crystal & space group & system & measured & functional & remark & result \\
\hline
AlMnCrTi (110) & F-43m, no. 216 & film thickness 8.4 Å & - & GGA-PBEsol & - & workfunction 4.46 eV \\
GaIn2TeSe2 & P3m1, no. 156 & silicon replacing gallium (next to 1 In and 3 Se), with 25% silicon & - & OFR2 & - & calculated energy of the lowest unoccupied state relative to the highest occupied state 0.000 eV \\
Ni4CaSb2 & P42/mnm, no. 136 & neutral hydrogen interstitial defect, 28-atom supercell, elemental reference states & - & HSE & doubtful: it includes the strain energy of another functional's geometry & defect formation energy -0.44 eV \\
Ru2NdSi2 & I4/mmm, no. 139 & - & ordered moment = 3.23 μB (for Nd, amplitude of sine-wave modulation, below 26 K, neutron diffraction) & PBEsol+U & - & density of states within about 0.4 eV of the Fermi energy 0.498 states/eV per atom; spin polarization P close to the Fermi level -1.11 %; largest on-site spin moment 3.021 μ_B \\
MgRbSb (100) & P4/nmm, no. 129 & film thickness 12.1 Å & - & GGA-PBEsol & - & calculated smallest valence-to-conduction band gap at the same k-point 0.870 eV \\
AlGa2LaMg & I-4m2, no. 119 & - & - & GGA-PBEsol & - & K0 69 GPa \\
Ni6Ti7 (10-11) & R-3m, no. 166 & film thickness 4.1 Å & - & MEAM (force field) & - & surface energy 2.81 J/m² \\
Hf3Y4 & I4/mmm, no. 139 & - & - & r²SCAN & - & density of states within about 0.4 eV of the Fermi energy 1.402 states/eV per atom \\
AlGaNSb & Cc, no. 9 & carbon replacing nitrogen, substitution level 1/8 & - & r²SCAN & - & a-axis lattice constant 7.546 Å; lattice parameter b 7.528 Å; unit-cell parameter c 6.301 Å; average distance from the dopant site to its 4 nearest neighbors 1.997 Å; ΔV/V (per-atom volumes) 0.705 % \\
Zn5Cu4Ag (110) & P4/mmm, no. 123 & film thickness 8.1 Å & - & GGA-PBEsol & - & surface energy 1.36 J/m² \\
InAg2 (001) & Cmcm, no. 63 & film thickness 9.6 Å & - & HSE & doubtful & workfunction 4.30 eV \\
GeBi2Te4 & R-3m, no. 166 & phosphorus replacing tellurium (3-fold site), substitution level 1/16 & - & r²SCAN+rVV10+SOC & doubtful: it includes the strain energy of another functional's geometry & substitution energy 1.09 eV \\
Cu5NiPt2 & Pmmm, no. 47 & neutral copper monovacancy (site 3 of 4), 32 atoms/cell & - & vdW-DF-cx & - & density of states within about 0.4 eV of the Fermi energy 0.959 states/eV per atom \\
TeAsCl & - & neutral tellurium monovacancy in a sheet, 36 atoms/cell & - & HSE & doubtful & ionization potential (IP) 6.55 eV \\
Pd2Pt8Rh (100) & C2/m, no. 12 & film thickness 20.3 Å & - & r²SCAN & - & surface energy 1.94 J/m² \\
CdSbO2F & P21/m, no. 11 & - & - & PBEsol+D3(BJ) & - & calculated bandgap energy 2.04 eV \\
Rh & - & film, in (001) orientation,, approximately 9 Å thick, with Ru on the outermost Rh sites & - & DFT-LDA & - & density of states within about 0.2 eV of the Fermi energy 1.487 states/eV per atom \\
Cs2Ge3Te5 & C2/m, no. 12 & - & - & GGA-PBEsol & - & calculated bandgap energy 0.00 eV \\
CaSrNF & R3m, no. 160 & - & - & sX-LDA & - & calculated smallest valence-to-conduction band gap at the same k-point 2.352 eV \\
MgPtCuIn & F-43m & Co substituting for Cu, 1 in 8 & - & HSE & - & substitution energy -0.18 eV \\
W2Nb5Ta & I4/mmm, no. 139 & - & - & PET-MAD-S 1.6 (machine-learned potential) & - & formation energy -0.02 eV per atom \\
TiHf3P4 (11-20) & P3m1, no. 156 & film thickness 5.4 Å & - & GGA-PBEsol & - & density of states within about 0.2 eV of the Fermi energy 0.476 states/eV per atom \\
CdMgSSe (100) & Pmn21, no. 31 & film thickness 4.2 Å & - & r²SCAN+rVV10 & - & calculated smallest valence-to-conduction band gap at the same k-point 3.253 eV \\
SnGe3Si12 & Cm, no. 8 & neutral silicon monovacancy (site 3 of 12), 48 atoms/cell & - & HISS & doubtful: the moment doesn't fit the electron count, so bands are partly filled on this k-mesh & calculated energy of the lowest unoccupied state relative to the highest occupied state 0.000 eV; total magnetization of the cell 1 μ_B; largest on-site spin moment 0.185 μ_B \\